Simulation summary

| compound | space group | case | theory | remark | result |
|---|---|---|---|---|---|
| orthorhombic Ag₄Au | Immm, no. 71 | - | SCAN+rVV10 | - | volume 17 Å³/atom |
| tetragonal AsGaNi₆ | P4/mmm, no. 123 | - | DFT-PBEsol | - | density of states within about 0.2 eV of the Fermi level 0.680 states/eV per atom; shear modulus (Hill average) 90.02 GPa; Young's modulus (Hill average) 236.7 GPa; elastic constant C11 298.1 GPa; elastic constant C12 172.7 GPa; elastic constant C13 168.5 GPa |
| cubic InIrMgZr | F4̄3m, no. 216 | biaxially strained by +1.5% in the (001) plane | hybrid DFT (HSE06) | - | theoretical smallest direct gap 1.829 eV; energy relative to the unstrained cell 2.952 meV/atom; mean in-plane stress, positive in tension 1.889 GPa |
| monoclinic Ba₂Cd₂Cu₂S₅ | C2/m, no. 12 | - | DFT (r2SCAN) | - | formation energy -1.3 eV/atom |
| orthorhombic ordered K₀.₇₅Rb₀.₂₅Br | Cmmm, no. 65 | lattice parameters set to K₃RbCl₄ values | r2SCAN+D4 | without LO-TO splitting | highest zone-center phonon frequency 175 cm-1 |
| tetragonal Au₂GaInSe₄ | I4̄2m, no. 121 | - | rMS-RPBEl | - | formation energy -0.2 eV/atom |
| rhombohedral CrInO₂ | R3̄m, no. 166 | biaxially strained by +1% in the (112̄0) plane | DFT (r2SCAN) | - | lattice constant c 19.69 Å; density 6.425 g/cm³; mean distance to the nearest neighbour 2.071 Å; shortest distance from In to its first shell of neighbours 2.276 Å; longest distance from In to its first shell of neighbours 2.276 Å; strain normal to the (11-20) plane -0.542 % |
| tetragonal CSi₁₃ | I4̄m2, no. 119 | lattice parameters set to Ge₁₃C values | PET-OMat-S (machine-learned potential) | - | lowest optical phonon at the zone centre (negative if imaginary) 44.67 cm⁻¹ |
| CaMgLa2 | Fm-3m | - | DFT-PBEsol | - | volume 33 Å³/atom |
| rhombohedral AgLaMgPd | R3m, no. 160 | - | DFT-PBEsol | - | elastic Debye temperature 231.9 K |
| tetragonal Cd₄CsP₃ | P4/mmm, no. 123 | - | r2SCAN0 | - | theoretical band gap 2.0 eV |
| rhombohedral AlNb₃SnW₃ | R3, no. 146 | - | MS-PBEl | - | formation energy -0.1 eV/atom |